Simulation summary

According to HSE06, MoPt4 [No. 166] (remark: without LO-TO splitting) has a top optical phonon of 251 cm⁻¹.
At the B3PW91 level, Sb2STe2 [No. 10] shows an onset of strong absorption (10 per μm) of 1.423 eV, a reflectance at 589 nm of 60.25 %, a refractive index at 589 nm of 6.306, an extinction coefficient at 589 nm of 3.176, a refractive index at 193 nm of 1.027 and an extinction coefficient at 193 nm of 1.830.
According to r2SCAN, In12C2P3N [No. 1] (+2.4% isotropic strain within the (001) plane) has a longest distance from N to its first shell of neighbours of 2.473 Å and a strain normal to the (001) plane of -2.192 %.
According to PBEsol, Ti2RuNi2Ag5 [No. 123] has a lowest optical phonon at the zone centre (negative if imaginary) of 48.13 cm⁻¹.
According to rev-vdW-DF2, 2H-WTe2 (ε_[11-20] = -1.5%, uniaxial) has a median energy of the optical transitions of 3.344 eV, an energy relative to the unstrained cell of 2.425 meV/atom and a uniaxial stress, positive in tension of -2.044 GPa.
According to r2SCAN+D3(BJ), ZrSnSe2Te2 [No. 164] (-1.5% isotropic strain within the (0001) plane) has a density of states within about 0.2 eV of the Fermi level of 0.266 states/eV per atom, an energy relative to the unstrained cell of 4.527 meV/atom and a mean in-plane stress, positive in tension of -1.690 GPa.
According to r2SCAN+SOC, Ba2SrFeSe6 [No. 87] has a largest spin moment on one atom of 3.353 μB and a largest orbital moment on one atom, in size of 0.053 μB.
According to LDA (VWN), PuPd2Si2 [No. 139] has a computed band gap of 0.0 eV.
According to PBEsol, VMnPd6 [No. 123] has a density of 10.91 g/cm³, a mean distance to the nearest neighbour of 2.691 Å, a lattice constant a of 5.446 Å, a lattice constant c of 3.819 Å and a mean distance from the V site to its 12 nearest neighbours of 2.699 Å.
At the PBEsol level, Y5Ge2O12 [C2/m] (-1.2% uniaxial strain along [100]) shows a computed band gap of 0.0 eV.
According to PBEsol, Zn2AlNSe2 [No. 36] has a density of 5.162 g/cm³, a mean distance to the nearest neighbour of 2.103 Å, a lattice constant a of 11.28 Å, a lattice constant b of 6.386 Å, a lattice constant c of 5.893 Å and a mean distance from the Se site to its 4 nearest neighbours of 2.466 Å.
According to PBEsol, NbRh2Co [No. 40] has a density of 11.06 g/cm³, a mean distance to the nearest neighbour of 2.596 Å, a lattice constant a of 4.311 Å, a lattice constant b of 9.304 Å, a lattice constant c of 5.355 Å and a mean distance from the Nb site to its 12 nearest neighbours of 2.680 Å.
At the M06-SX level, C14H22CuN4 [No. 2] shows a computed band gap of 3.9 eV.
According to evGW0@PBEsol, C5H5ClIN [No. 11] has a computed band gap of 4.8 eV.
According to rVV10, AgCuSeO4 [No. 82] has a density of states within about 0.2 eV of the Fermi level of 0.339 states/eV per atom, an elastic constant C11 of 95.94 GPa, an elastic constant C12 of 96.30 GPa, an elastic constant C13 of 41.97 GPa, an elastic constant C33 of 38.77 GPa and an elastic constant C44 of 13.85 GPa.
According to rev-vdW-DF2, Ge2TeSe6 [No. 12] (+1.6% isotropic strain within the (010) plane) has a density of states within about 0.2 eV of the Fermi level of 0.229 states/eV per atom, an energy relative to the unstrained cell of 2.254 meV/atom and a mean in-plane stress, positive in tension of 0.973 GPa.